Calculated properties

Within DD-r2SCAN, B_C–F_C in 4H-SiC in No. 186 (lowest-energy configuration for each charge state) (remark: not checked against measurements) is found to have a charge-state +2 relaxation volume, Fermi level pinned to the valence band edge of 9.1 Å^3, a defect relaxation volume in charge state +2 at EF = E_CBM of 10.1 Å^3, a slope of defect formation energy vs. (001) biaxial tensile strain, charge state +2, Fermi level at VBM of -351 meV/%, a strain derivative of the defect formation energy for uniaxial stress along [100] (tensile strain positive), charge state +2, EF at the VBM, minimum over defect orientations of -145 meV/% and a max. dE_f/dε over orientations (uniaxial stress ∥ [100], tensile ε > 0, q = +2, EF = E_VBM) of -130 meV/%. Within r2SCAN-D4//ωB97X-D3(BJ), the gas-phase dissociative ionization e⁻ + GaF(OH)2 → Ga(OH)2 + F⁺ + 2 e⁻ (remark: not checked against measurements) is found to have a reaction threshold energy from thermochemistry at 0 K of 22.75 eV. gaseous ZrCl4(NH3) (name: amminetetrachlorozirconium) was studied in ωB97X-D3(BJ), where its shortest Zr–Cl bond length (central atom to ligand) equals 2.338 Å, its maximum Zr–Cl distance (central atom to ligand) equals 2.350 Å, its r(Zr-N) equals 2.412 Å, its smallest ∠(Cl–Zr–Cl) equals 99 degrees, its maximum bond angle θ(Cl-Zr-Cl) equals 118 degrees and its smallest angle between Zr–Cl and Zr–N bonds at the same Zr atom equals 81 degrees. Within HSE06 (relaxed in HSE06) + transition-state theory with r2SCAN prefactors, two H sitting in one O vacancy of amorphous In-Ga-Zn oxide having In:Ga:Zn = 1:2:1 (per-site values, averaged) (remark: a learned potential made the glass; not checked against measurements) is found to have a common logarithm of the lowest-barrier rate per second for one of two metal-bound H moving to form a hydroxyl, the other H staying on metal, q = 0, 100 °C of -1.6, a common logarithm of the lowest-barrier rate per second for one of two metal-bound H moving to form a hydroxyl, the other H staying on metal, q = 0, 250 °C of 2.5 and a common logarithm of the lowest-barrier rate per second for one of two metal-bound H moving to form a hydroxyl, the other H staying on metal, q = 0, 400 °C of 4.8. An O atom (bonded to 2 In, 1 Ga and 1 Zn; to 2 In and 1 Zn without the defect; 3.57 Å from the defect) at interstitial H (charge +1; as a hydroxyl; nearest metals In at 2.6 Å, In at 2.8 Å, Ga at 2.8 Å, In at 2.9 Å and Ga at 3.1 Å) in amorphous 2:1:1 indium-gallium-zinc oxide was studied in r²SCAN (remark: such values missed their lab check; a learned potential made the glass), where its nuclear quadrupole coupling constant C_Q of ¹⁷O equals 1.20 MHz and its ηQ equals 0.86. the reaction HF + Ge(SiH3)4 → GeF(SiH3)3 + SiH4 in aqueous solution (1 molar in pure water, molecules treated as undissociated, explicit solvent omitted) was studied in PBE0-D3(BJ)/SMD//B3LYP-D4 (remark: checked against only a few measurements; the continuum hydrates HF too weakly), where its Gibbs free energy of reaction at 25 °C equals 3.3 kJ/mol. Within r2SCAN+rVV10, a short-circuited SrRuO3/PbTiO3/SrRuO3 (001) capacitor with a tetragonal P4mm film and RuO2-terminated electrodes (17 cation planes thick, ending in PbO, cubic perovskite SrRuO3 strained to fit the film, abrupt single-domain model, with Ba in place of all the outermost cations at its top interface, polarized toward the top interface) (remark: not checked against measurements; carriers spilled into the film in r2SCAN+rVV10, so barriers and fields reflect a pinned band edge, not the interface) is found to have an out-of-plane zero-field polarization of the structure at the film center of 49.5 μC cm⁻² and an electric displacement at the centre of the film of 46.9 μC cm⁻². Within harmonic transition-state theory on rev-vdW-DF2, SiBrCl2* → SiCl2* + Br* on the Si-terminated NbSi2(10-12) surface (remark: this method missed its lab check on barriers) is found to have a 200 °C forward rate constant, log10(k/s⁻¹) of 11.0, a 300 °C forward rate constant, log10(k/s⁻¹) of 11.3, a 400 °C forward rate constant, log10(k/s⁻¹) of 11.5 and a log10 of the backward rate constant in site⁻¹ s⁻¹ at 300 °C and unit coverages of 7.6.